Calculated properties

formula; case; theory; remark; result
hydroxylated α-cristobalite SiO₂(101) (single silanols, 4.9 OH/nm²); band of the twist of CH2 bonded to C and N (one mode per cell) at the reacting site before the step O-Hf(NEtMe)(OH)2* + H2O → O-Hf(OH)3* + HNEtMe (earlier: Hf(NEtMe)4 binds at O-H and loses NEtMe as HNEtMe, then H2O replaces the grafted group's NEtMe with OH, releasing HNEtMe (twice)), cell area 1.6 nm²; r²SCAN+rVV10; such values missed their lab check in r2SCAN+rVV10; harmonic normal-mode frequency 1339 1/cm
clean Nb(110); ordered monolayer of the carboxylic acid C19H38O2 (R-COOH → RCOO* + ½ H2, R = octadecyl), areal density 4.34 nm⁻², 1-molecule supercell; r²SCAN+rVV10 on rev-vdW-DF2 geometries; "this kind of calculation missed its lab check; such changes were mostly too negative; a carboxylate has bent over, and binds through its carbon too"; work function shift relative to the uncoated surface -1.37 eV
amorphous In-Ga-Zn oxide (In:Ga:Zn = 1:4:1); "O atom (bonded to 1 In, 1 Ga and 1 Zn; 3.85 Å from the defect) at an O vacancy (charge +2; the missing O was bonded to 1 In and 3 Ga; nearest metals Ga at 2.1 Å, Ga at 2.2 Å, Ga at 2.3 Å, In at 2.5 Å and Ga at 3.1 Å)"; LAK on r²SCAN geometries; "such values missed their lab check; a learned potential made the glass; includes a lasting rearrangement of the glass"; ¹⁷O quadrupole coupling constant (C_Q) 4.90 MHz
bixbyite indium oxide; (N_O + Al_In) complex, charge 0, spin 1/2, on the In site with 6 O at a mean 2.18 Å, about C1 symmetry, nucleus: In with 5 O at 2.11 to 2.22 Å and 1 N at 2.47 Å, 2.47 Å from the atom with the most spin; PBEsol on HSE06 geometries; -; "quadrupolar coupling constant CQ of ¹¹⁵In -142 MHz; spin density integrated over the atom's Voronoi cell 0.020 electrons"